a 6-atom Zn cluster on α-cristobalite SiO2(101) with 4.9 single silanols per nm², lowest form found, unreacted with the surface
functional: r²SCAN+rVV10
remark: this method missed its lab check; a larger cell may hold a lower, longer shape
ΔE for detaching one adatom to infinite separation on the surface: 0.40 eV